DFT results

transition-state theory on RPBE//r²SCAN+rVV10 run on mono-F-terminated Si(100)-(2×1) (one F bonded to each dimer atom), etch step (*Si)2(*SiF)Si• + CF4(g) → (*Si)2(*SiF)SiF + CF3(g) (the dangling bond taking F from CF4), in-plane supercell area: 1.18 nm2 (remark: r2SCAN+rVV10 missed its lab check on barriers; its electronic state is in doubt; semilocal DFT tends to lower or remove radicals' barriers) finished: log10 of the reaction rate per free site (s⁻¹) from the gas at 1 Torr and 25 °C = -17.2, log10 of the reaction rate per free site (s⁻¹) from the gas at 1 Torr and 250 °C = -8.4, log10 of the reaction rate per free site (s⁻¹) from the gas at 1 Torr and 600 °C = -3.4
transition-state theory on HSE06-D3(BJ)//r²SCAN+rVV10 with a CCSD(T) cluster correction run on (101)-oriented α-cristobalite SiO2 with 4.9 single surface silanol groups per square nanometer, etch step (*O)3Ge(OH) + HCl(g) → (*O)3GeCl + H2O(g) (HCl replacing OH; Ge in place of the reacting Si atom), lateral cell size: 1.63 nm² (remark: r2SCAN+rVV10 missed its lab check on barriers) finished: log10 of the reaction rate per free site in s⁻¹ from the gas phase at 1 Torr and 25 °C = -6.2, log10 of the reaction rate per free site in s⁻¹ from the gas phase at 1 Torr and 250 °C = -2.7, log10 of the reaction rate per free site in s⁻¹ from the gas phase at 1 Torr and 600 °C = -0.7, log10 of the rate constant in s⁻¹ for reaction from the adsorbed state at 25 °C = -1.0, log10 of the rate constant in s⁻¹ for reaction from the adsorbed state at 250 °C = 4.7, log10 of the rate constant in s⁻¹ for reaction from the adsorbed state at 600 °C = 7.6
transition-state theory on r²SCAN+rVV10 run on chlorine-terminated Si(001)-2×1 surface with one germanium atom just beneath the reaction site, reaction GeH4(g) + Cl* → H* + GeH3Cl(g) (exchange with a surface group; the two bonds swap partners) at a surface Si atom, 2.36 nm² simulation cell (remark: not checked against measurements) finished: log10 of the reaction rate per free site in s⁻¹ from the gas at 1 Torr and 400 °C = -8.9, log10 of the reaction rate per free site in s⁻¹ from the gas at 1 Torr and 600 °C = -6.1, log10 of the reaction rate per free site in s⁻¹ from the gas at 1 Torr and 800 °C = -4.3, log10 of the reaction rate per free site in s⁻¹ from the gas at 1 Torr and 1000 °C = -3.1
transition-state theory on r²SCAN+rVV10 run on NH2/NH-terminated β-Si3N4(0001) (6.0 NH2/nm², 6.0 NH/nm²), etch step (*N)2(*NH)Si(OH) + HF(g) → (*N)(*NH)SiF(OH) + *NH (HF breaking the Si-N back bond (to *N)), lateral cell size: 1.50 nm² (remark: this method missed its lab check on barriers; a higher saddle may lie on the way) finished: log10 of the reaction rate per free site in s⁻¹ from the gas phase at 1 Torr and 250 °C = -9.4, log10 of the reaction rate per free site in s⁻¹ from the gas phase at 1 Torr and 600 °C = -4.7, log10 of the rate constant in s⁻¹ for reaction from the adsorbed state at 25 °C = -20.3, log10 of the rate constant in s⁻¹ for reaction from the adsorbed state at 250 °C = -6.2, log10 of the rate constant in s⁻¹ for reaction from the adsorbed state at 600 °C = 1.3
transition-state theory on rev-vdW-DF2//r²SCAN+rVV10 run on stepped H-terminated 4H-SiC(0001) surface with bilayer-high steps, reaction SiH3(g) + H* → SiH4(g) (abstraction by a radical) at a surface C atom at a step's edge, 2.62 nm² simulation cell (remark: r2SCAN+rVV10 missed its lab check on barriers; a barrierless path may exist) finished: log10 of the reaction rate per free site in s⁻¹ from the gas at 1 Torr and 1100 °C = 2.7, log10 of the reaction rate per free site in s⁻¹ from the gas at 1 Torr and 1350 °C = 3.0, log10 of the reaction rate per free site in s⁻¹ from the gas at 1 Torr and 1600 °C = 3.3
transition-state theory on RPBE//r²SCAN+rVV10 run on otherwise clean GaAs(001)-β2(2×4), reaction H2(g) + CH3* → H* + CH4(g) (exchange with a surface group; the molecule's H atom bonds to the surface group's C atom, and the rest of the molecule stays on the surface) at a surface Ga atom at the trench's edge, a neighbouring As bears H, 2.55 nm² cell (remark: not checked against measurements) finished: log10 of the reaction rate per free site in s⁻¹ from the gas at 1 Torr and 400 °C = -13.9, log10 of the reaction rate per free site in s⁻¹ from the gas at 1 Torr and 550 °C = -10.6, log10 of the reaction rate per free site in s⁻¹ from the gas at 1 Torr and 700 °C = -8.4